Simulation summary

Formula  Symmetry  System  Method  Remark  Result
MnRu$_{5}$Al$_{4}$  P4/mmm  neutral ruthenium monovacancy (site 2 of 3), simulation box of 40 atoms  DFT (r2SCAN)  doubtful  density of states within about 0.4 eV of the Fermi level 0.694 states/eV per atom; spin polarisation near the Fermi level 23.85 %; net spin moment of the cell 9.693 μB; largest spin moment on one atom 3.413 μB
Zr$_{5}$Pb$_{3}$  P6$_{3}$/mcm  neutral interstitial hydrogen atom, simulation box of 32 atoms  v2-sregTM  -  density of states within about 0.4 eV of the Fermi level 0.750 states/eV per atom
NiSbTe  P2$_{1}$3  -  HSEsol  -  density of states within about 0.4 eV of the Fermi level 0.398 states/eV per atom
MoRu$_{5}$  P$\bar{6}$m2  ruthenium-site nickel (site 4 of 6), 3.33% Ni doping  BEEF-vdW  -  density of states within about 0.4 eV of the Fermi level 0.991 states/eV per atom
ordered In$_{1.5}$Al$_{0.5}$NAs  Cm  -  hybrid DFT (HSE06)  -  density of states within about 0.4 eV of the Fermi level 0.085 states/eV per atom
La3Al2I2  P-1  neutral Al-on-I antisite (next to 1 I and 4 La), 28-atom cell  hybrid DFT (HSE06)  -  density of states within about 0.4 eV of the Fermi level 0.465 states/eV per atom
FePtPd$_{2}$Ni$_{12}$  Pmm2  -  DFT (PBEsol)  -  density of states within about 0.4 eV of the Fermi level 1.412 states/eV per atom; spin polarisation near the Fermi level -61.67 %; largest spin moment on one atom 2.873 μB
Zr$_{4}$GaC$_{2}$  Cmcm  -  DFT (r2SCAN)  -  density of states within about 0.4 eV of the Fermi level 0.469 states/eV per atom
YMnC$_{2}$  P6$_{3}$/mmc  neutral manganese monovacancy, simulation box of 32 atoms  hybrid DFT (HSE06)  -  density of states within about 0.4 eV of the Fermi level 0.208 states/eV per atom; spin polarisation near the Fermi level -28.05 %; net spin moment of the cell 22.72 μB; largest spin moment on one atom 3.507 μB
TaNbAgS$_{4}$  -  2D form  optB88-vdW  -  density of states within about 0.4 eV of the Fermi level 0.418 states/eV per atom
Au3Cu  Pm-3m  Hf substituting for Au, 1 in 24  DFT (PBEsol)  -  density of states within about 0.4 eV of the Fermi level 0.350 states/eV per atom
MgScSe$_{2}$  P$\bar{3}$m1  selenium-site nitrogen (next to 3 Mg and 3 Sc), substituted fraction x = 1/18  DFT-LDA  -  density of states within about 0.4 eV of the Fermi level 0.340 states/eV per atom
Ca$_{2}$MgCu$_{4}$  I4/mcm  magnesium-site scandium, substituted fraction x = 1/4  DFT (r2SCAN)  -  density of states within about 0.4 eV of the Fermi level 0.500 states/eV per atom
CoGa2  P4/mmm  -  DFT (r2SCAN)  -  density of states within about 0.4 eV of the Fermi level 0.483 states/eV per atom
AlB2-type TaB2  P6/mmm  -  SOGGA  -  density of states within about 0.4 eV of the Fermi level 0.323 states/eV per atom
Mg$_{6}$CrNiO$_{8}$  P4/mmm  neutral magnesium monovacancy (site 2 of 3), simulation box of 32 atoms  hybrid DFT (HSE06)  -  density of states within about 0.4 eV of the Fermi level 0.000 states/eV per atom; net spin moment of the cell 10 μB; largest spin moment on one atom 2.650 μB
Sr$_{6}$TaO$_{8}$  Fm$\bar{3}$m  -  hybrid DFT (HSE06)  -  density of states within about 0.4 eV of the Fermi level 0.197 states/eV per atom
Pt$_{2}$Al$_{3}$  P$\bar{3}$m1  neutral platinum monovacancy, simulation box of 45 atoms  DFT-LDA  -  density of states within about 0.4 eV of the Fermi level 0.212 states/eV per atom
InB$_{3}$P$_{4}$  P$\bar{4}$m2  phosphorus-site selenium (next to 4 B), 25% Se doping  DFT (r2SCAN)  -  density of states within about 0.4 eV of the Fermi level 0.300 states/eV per atom
BaScP  P4/nmm  neutral Sc-on-Ba antisite, 24-atom cell  DFT (r2SCAN)  -  density of states within about 0.4 eV of the Fermi level 0.878 states/eV per atom
IrGa$_{2}$  P$\bar{6}$2m  gallium-site tin (12-fold site), substituted fraction x = 1/18  hybrid DFT (HSE06)  -  density of states within about 0.4 eV of the Fermi level 0.222 states/eV per atom
TiTa$_{2}$Sb  P4$_{2}$/mmc  titanium-site magnesium, substituted fraction x = 1/8  DFT (PBEsol)  -  density of states within about 0.4 eV of the Fermi level 0.896 states/eV per atom
HfLi$_{2}$Au$_{2}$Hg  Cm  -  HISS  -  density of states within about 0.4 eV of the Fermi level 0.276 states/eV per atom
Sc$_{3}$Hf$_{5}$N$_{8}$  R$\bar{3}$m  neutral hafnium monovacancy (site 2 of 3), simulation box of 32 atoms  OFR2  -  density of states within about 0.4 eV of the Fermi level 0.203 states/eV per atom